Computed values

At the binary-encounter-Bethe (BEB) theory on Hartree-Fock orbitals with an ωB97M-V threshold level, gaseous Zr(MeCp)2 (name: bis(methylcyclopentadienyl)zirconium) (remark: not checked against measurements; Hartree-Fock's electronic state may differ from DFT's) shows a total electron-impact ionization cross section at 8 eV of 1.35 Å², a total electron-impact ionization cross section at 10 eV of 3.10 Å², a total electron-impact ionization cross section at 12 eV of 5.26 Å², a total electron-impact ionization cross section at 15 eV of 8.39 Å², a total electron-impact ionization cross section at 20 eV of 14.9 Å² and a total electron-impact ionization cross section at 30 eV of 24.2 Å². At the binary-encounter-Bethe (BEB) theory on Hartree-Fock orbitals with an ωB97M-V threshold level, gaseous TiCp(NMe2)3 (name: (cyclopentadienyl)tris(dimethylamido)titanium) (remark: not checked against measurements; Hartree-Fock's electronic state may differ from DFT's) shows a total electron-impact ionization cross section at 8 eV of 0.242 Å², a total electron-impact ionization cross section at 10 eV of 1.14 Å², a total electron-impact ionization cross section at 12 eV of 2.74 Å², a total electron-impact ionization cross section at 15 eV of 5.80 Å², a total electron-impact ionization cross section at 20 eV of 13.4 Å² and a total electron-impact ionization cross section at 30 eV of 25.2 Å². At the binary-encounter-Bethe (BEB) theory on Hartree-Fock orbitals with an ωB97M-V threshold level, gaseous Cu(CO)3 (name: tricarbonylcopper) (remark: not checked against measurements; Hartree-Fock's electronic state may differ from DFT's) shows a total electron-impact ionization cross section at 8 eV of 0.471 Å², a total electron-impact ionization cross section at 10 eV of 0.892 Å², a total electron-impact ionization cross section at 12 eV of 1.22 Å², a total electron-impact ionization cross section at 15 eV of 1.65 Å², a total electron-impact ionization cross section at 20 eV of 2.80 Å² and a total electron-impact ionization cross section at 30 eV of 5.72 Å². At the binary-encounter-Bethe (BEB) theory on Hartree-Fock orbitals with an ωB97M-V threshold level, gaseous AlH2 (name: aluminium dihydride) (remark: not checked against measurements) shows a total electron-impact ionization cross section at 8 eV of 0.0552 Å², a total electron-impact ionization cross section at 10 eV of 0.512 Å², a total electron-impact ionization cross section at 12 eV of 0.953 Å², a total electron-impact ionization cross section at 15 eV of 1.82 Å², a total electron-impact ionization cross section at 20 eV of 3.14 Å² and a total electron-impact ionization cross section at 30 eV of 4.42 Å². At the binary-encounter-Bethe (BEB) theory on Hartree-Fock orbitals with an ωB97M-V threshold level, gaseous Ru(CO)3(py) (name: tricarbonyl(pyridine)ruthenium) (remark: not checked against measurements; Hartree-Fock's electronic state may differ from DFT's) shows a total electron-impact ionization cross section at 8 eV of 0.167 Å², a total electron-impact ionization cross section at 10 eV of 0.873 Å², a total electron-impact ionization cross section at 12 eV of 2.07 Å², a total electron-impact ionization cross section at 15 eV of 4.08 Å², a total electron-impact ionization cross section at 20 eV of 8.23 Å² and a total electron-impact ionization cross section at 30 eV of 15.8 Å². At the binary-encounter-Bethe (BEB) theory on Hartree-Fock orbitals with an ωB97M-V threshold level, gaseous RuCp(CO) (name: carbonyl(cyclopentadienyl)ruthenium) (remark: not checked against measurements; Hartree-Fock's electronic state may differ from DFT's) shows a total electron-impact ionization cross section at 8 eV of 0.214 Å², a total electron-impact ionization cross section at 10 eV of 0.696 Å², a total electron-impact ionization cross section at 12 eV of 1.80 Å², a total electron-impact ionization cross section at 15 eV of 3.58 Å², a total electron-impact ionization cross section at 20 eV of 7.16 Å² and a total electron-impact ionization cross section at 30 eV of 12.8 Å². At the binary-encounter-Bethe (BEB) theory on Hartree-Fock orbitals with an ωB97M-V threshold level, gaseous AlMe(NHMe) (name: methyl(methylamido)aluminium) (remark: not checked against measurements) shows a total electron-impact ionization cross section at 8 eV of 0.232 Å², a total electron-impact ionization cross section at 10 eV of 0.717 Å², a total electron-impact ionization cross section at 12 eV of 1.39 Å², a total electron-impact ionization cross section at 15 eV of 2.58 Å², a total electron-impact ionization cross section at 20 eV of 5.20 Å² and a total electron-impact ionization cross section at 30 eV of 8.68 Å².